Computed values

GGA-PBE predicts that ordered FeTe₀.₂₅S₁.₇₅ (space group No. 146) has a ΔE_mix vs. Pa-3 FeTe₂ and Pa-3 FeS₂ of 74.72 meV per atom.